Bi3O4F [I23] by DFT-PBEsol => net moment 0.00 μB/atom
Ba8As3Te3(21-31) surface [R3, #146] by RPBE => adsorption energy of N by RPBE -0.01 eV
Cr7IrNb8O32(001) surface [P-1, #2], on: cation by r2SCAN+U => adsorption energy of H2O on a metal or metalloid ion -1.73 eV, adsorption energy of NH3 on a metal or metalloid ion -2.55 eV, adsorption energy of H2O on a metal or metalloid ion less that of NH3 0.82 eV
TlBi6FeGe4Te18 [P-3m1] by r2SCAN+rVV10 => largest atomic moment 2.57 μB, magnetisation 0.00 T, size of the spin polarisation at Fermi level 0.00 %, lead of parallel spins over the best other order -4 meV per magnetic atom
PbIn2O4 [Pnma, #62] by r2SCAN+rVV10 => energy of formation -1.69 eV/atom
NaLu6Pt7 [R-3] by MS2 => energy of formation -1.06 eV/atom
Ba23YBiTh7S56 [Cm, #8] by r2SCAN+rVV10 => volume 28.1 Å³/atom
CuHgTeI [Pna21, #33] by DFT-HSE06 => computed least direct gap 1.71 eV
Zn4Se3S(110) surface [P-43m, #215] by DD-RSH-CAM, as a correction to r2SCAN => electron affinity by DD-RSH-CAM 3.62 eV, ionisation energy by DD-RSH-CAM at the most stable face 6.75 eV
Co4OsPt3 [P-6m2] by DFT-r2SCAN => largest atomic moment 2.21 μB, magnetisation 1.04 T, size of the spin polarisation at Fermi level 22 %, lead of parallel spins over the best other order 114 meV per magnetic atom
Ca3SnSe4 [Cmmm, #65] by r2SCAN+rVV10 => energy of formation -1.83 eV/atom
CsTa13GaBi4 [Pmmm, #47] by DFT-r2SCAN => shear modulus 25 GPa, Young's modulus 65 GPa
SrSi(BO3)2 [Ibam] by DFT-r2SCAN => volume 12.3 Å³/atom
YSc2CdN [P4/mmm, #123] by DFT-r2SCAN => energy of formation -1.05 eV/atom
LuHfCuAl3 [R3m, #160] by DFT-r2SCAN => bulk modulus 112 GPa
SiPN3 [Cc, #9] by DFT-r2SCAN => net moment 0.00 μB/atom
TiV2C2 [R-3m, #166] by DFT-r2SCAN => shear modulus 139 GPa, Young's modulus 349 GPa
Hf4Ta2TlB8Bi [Imm2, #44] by DFT-r2SCAN => net moment 0.00 μB/atom
ZrNbSe [P4/nmm, #129] by DFT-r2SCAN => net moment 0.00 μB/atom
chalcopyrite-type ZGP by DFT-HSE06 => computed band gap 1.89 eV; vs experimental value: band gap 2.2 eV
Co5Ge2Sb [I4/mcm, #140] by DFT-r2SCAN => volume 13.0 Å³/atom
Ni9Si2As(0001) surface [P-3m1, #164], slab: large by DFT-r2SCAN => adsorption energy of H2O by r2SCAN -0.46 eV, adsorption energy of NH3 by r2SCAN -1.00 eV, adsorption energy of H2O less that of NH3 by r2SCAN 0.54 eV
LiBeSb [P63mc] by r2SCAN+rVV10 => net moment 0.00 μB/atom
Zr3Ni6Al2 [P-6m2, #187] by DFT-r2SCAN => energy of formation -0.53 eV/atom
CaRh2O4 [Cmcm, #63] by DFT-PBEsol => energy of formation -1.38 eV/atom
Ba2(BO3)I [P-3m1, #164] by an estimate of Ce³⁺'s light (r2SCAN+U ΔSCF and a learned potential's force constants, scaled to measurement) => estimated energy of Ce³⁺'s 5d-4f emission 3.06 eV
Sc4Mg2HfTaAs8 [Cmmm, #65] by DFT-r2SCAN => net moment 0.00 μB/atom
Nb2Fe9Ni3P7(12-31) surface [P-6, #174] by DFT-r2SCAN (remark: on the FeP2 side of (12−31), with the saddle 0.38 eV below the gas) => barrier to splitting gaseous H2O in r2SCAN 0.00 eV
Y6Pt7Cu(02-21) surface [R-3, #148] by DFT-r2SCAN => work function 3.04 eV
VW [Fd-3m, #227] by DFT-r2SCAN => volume 14.6 Å³/atom
Cu4MgBeSi2Te8 [P-4, #81] by r2SCAN+rVV10 => energy of formation -0.24 eV/atom
yttrium oxyorthogermanate [C2/c, #15] by DFT-HSE06 => energy of formation -3.04 eV/atom